formula	space group	theory	result
CoMn2Sn	Imm2	DFT-r2SCAN	elongation of the equilibrium crystal shape 1.05; flatness of the equilibrium crystal shape 1.05; surface energy weighted by Wulff facet area fractions 1.07 J m-2; formation energy ΔEf for a 5 nm crystallite 0.106 eV per atom; ECS sphericity 0.90
Ca2PbF6	Pnma	r²SCAN+rVV10	elongation of the equilibrium crystal shape 1.11; flatness of the equilibrium crystal shape 1.11; largest {hkl} Wulff area fraction 30 %; surface energy weighted by Wulff facet area fractions 0.68 J m-2; formation energy ΔEf for a 5 nm crystallite -3.617 eV per atom; ECS sphericity 0.94
Ag3Cl2F2	P-1	DFT-r2SCAN	elongation of the equilibrium crystal shape 1.22; flatness of the equilibrium crystal shape 1.24; largest {hkl} Wulff area fraction 20 %; surface energy weighted by Wulff facet area fractions 0.23 J m-2; formation energy ΔEf for a 5 nm crystallite -0.897 eV per atom; ECS sphericity 0.88
Ti19N20	I4/m	DFT-r2SCAN	elongation of the equilibrium crystal shape 1; flatness of the equilibrium crystal shape 1.01; largest {hkl} Wulff area fraction 54 %; surface energy weighted by Wulff facet area fractions 1.51 J m-2; formation energy ΔEf for a 5 nm crystallite -1.781 eV per atom; ECS sphericity 0.82
La3CuO6	P2/m	r²SCAN+U	elongation of the equilibrium crystal shape 1.01; flatness of the equilibrium crystal shape 1.26; largest {hkl} Wulff area fraction 54 %; surface energy weighted by Wulff facet area fractions 0.90 J m-2; formation energy ΔEf for a 5 nm crystallite -2.912 eV per atom; ECS sphericity 0.88
In2NSc2	R-3m	DFT-r2SCAN	elongation of the equilibrium crystal shape 1; flatness of the equilibrium crystal shape 1.25; largest {hkl} Wulff area fraction 64 %; surface energy weighted by Wulff facet area fractions 0.86 J m-2; formation energy ΔEf for a 5 nm crystallite -0.904 eV per atom
Ti8O15	C2/m	DFT-r2SCAN	elongation of the equilibrium crystal shape 1.18; flatness of the equilibrium crystal shape 1.03; largest {hkl} Wulff area fraction 40 %; surface energy weighted by Wulff facet area fractions 0.82 J m-2; formation energy ΔEf for a 5 nm crystallite -3.213 eV per atom; ECS sphericity 0.88
AgNb3S8V	R3m	r²SCAN+rVV10	elongation of the equilibrium crystal shape 1; flatness of the equilibrium crystal shape 5.33; largest {hkl} Wulff area fraction 72 %; surface energy weighted by Wulff facet area fractions 0.43 J m-2; formation energy ΔEf for a 5 nm crystallite -0.986 eV per atom
HMg8N6Na2P8RbTh6	R3m	r²SCAN+rVV10	elongation of the equilibrium crystal shape 1; largest {hkl} Wulff area fraction 83 %
KSc17Se25	P1	DFT-r2SCAN	elongation of the equilibrium crystal shape 1.05; flatness of the equilibrium crystal shape 5.82; largest {hkl} Wulff area fraction 74 %; surface energy weighted by Wulff facet area fractions 0.20 J m-2; formation energy ΔEf for a 5 nm crystallite -1.858 eV per atom
ScHf6N8	Fm-3m	r²SCAN+rVV10	elongation of the equilibrium crystal shape 1; flatness of the equilibrium crystal shape 1; surface energy weighted by Wulff facet area fractions 1.92 J m-2; formation energy ΔEf for a 5 nm crystallite -1.793 eV per atom
M-neodymium orthotantalate	-	DFT-r2SCAN	elongation of the equilibrium crystal shape 1.13; flatness of the equilibrium crystal shape 1.35; largest {hkl} Wulff area fraction 29 %; surface energy weighted by Wulff facet area fractions 1.07 J m-2; formation energy ΔEf for a 5 nm crystallite -3.388 eV per atom; ECS sphericity 0.92
AgAlCd2O4	I-42m	DFT-r2SCAN	elongation of the equilibrium crystal shape 1.08; flatness of the equilibrium crystal shape 1; largest {hkl} Wulff area fraction 51 %; surface energy weighted by Wulff facet area fractions 1.01 J m-2; formation energy ΔEf for a 5 nm crystallite -1.517 eV per atom; ECS sphericity 0.93
Pt2Se3	R-3m	r²SCAN+rVV10	elongation of the equilibrium crystal shape 1; flatness of the equilibrium crystal shape 4.49; largest {hkl} Wulff area fraction 67 %; surface energy weighted by Wulff facet area fractions 0.49 J m-2; formation energy ΔEf for a 5 nm crystallite -0.289 eV per atom; ECS sphericity 0.65
Ag6F12Sn	R-3	DFT-r2SCAN	elongation of the equilibrium crystal shape 1; flatness of the equilibrium crystal shape 1.15; surface energy weighted by Wulff facet area fractions 0.26 J m-2; formation energy ΔEf for a 5 nm crystallite -1.614 eV per atom
Hg2SnGeAs4	I-4	r²SCAN+rVV10	elongation of the equilibrium crystal shape 1.01; flatness of the equilibrium crystal shape 1; largest {hkl} Wulff area fraction 25 %; surface energy weighted by Wulff facet area fractions 0.61 J m-2; formation energy ΔEf for a 5 nm crystallite 0.113 eV per atom; ECS sphericity 0.97
CdCu2SSe3Sn	Cm	r²SCAN+rVV10	elongation of the equilibrium crystal shape 1; flatness of the equilibrium crystal shape 1.38; largest {hkl} Wulff area fraction 24 %; surface energy weighted by Wulff facet area fractions 0.55 J m-2; formation energy ΔEf for a 5 nm crystallite -0.354 eV per atom; ECS sphericity 0.93
CoNdSi	I41md	r²SCAN+rVV10	elongation of the equilibrium crystal shape 1.05; flatness of the equilibrium crystal shape 1; largest {hkl} Wulff area fraction 33 %; surface energy weighted by Wulff facet area fractions 1.55 J m-2; formation energy ΔEf for a 5 nm crystallite -0.281 eV per atom; ECS sphericity 0.96
BeP4Si2Zn	I-4	r²SCAN+rVV10	elongation of the equilibrium crystal shape 1.09; flatness of the equilibrium crystal shape 1; largest {hkl} Wulff area fraction 45 %; surface energy weighted by Wulff facet area fractions 1.28 J m-2; formation energy ΔEf for a 5 nm crystallite -0.236 eV per atom; ECS sphericity 0.95
As4ClCu4Hf8NaSe2Si8Te2	I4/mmm	r²SCAN+rVV10	elongation of the equilibrium crystal shape 1; flatness of the equilibrium crystal shape 6.4; largest {hkl} Wulff area fraction 77 %; surface energy weighted by Wulff facet area fractions 0.54 J m-2; formation energy ΔEf for a 5 nm crystallite -0.702 eV per atom
BF16Mg6Rb	P-1	DFT-r2SCAN	elongation of the equilibrium crystal shape 1.01; flatness of the equilibrium crystal shape 4.02; largest {hkl} Wulff area fraction 68 %; surface energy weighted by Wulff facet area fractions 0.31 J m-2; formation energy ΔEf for a 5 nm crystallite -3.612 eV per atom; ECS sphericity 0.65
SrO	P63/mmc	DFT-r2SCAN	elongation of the equilibrium crystal shape 1.23; flatness of the equilibrium crystal shape 1; largest {hkl} Wulff area fraction 46 %; surface energy weighted by Wulff facet area fractions 0.95 J m-2; formation energy ΔEf for a 5 nm crystallite -2.797 eV per atom; ECS sphericity 0.93
Bi6LaS12Sb	P21/m	r²SCAN+rVV10	elongation of the equilibrium crystal shape 1.27; flatness of the equilibrium crystal shape 1.43; largest {hkl} Wulff area fraction 30 %; surface energy weighted by Wulff facet area fractions 0.43 J m-2; formation energy ΔEf for a 5 nm crystallite -0.595 eV per atom; ECS sphericity 0.88
Nd6Zn5	Immm	r²SCAN+rVV10	elongation of the equilibrium crystal shape 1.01; flatness of the equilibrium crystal shape 1.01; largest {hkl} Wulff area fraction 24 %; surface energy weighted by Wulff facet area fractions 1.12 J m-2; formation energy ΔEf for a 5 nm crystallite -0.030 eV per atom; ECS sphericity 0.96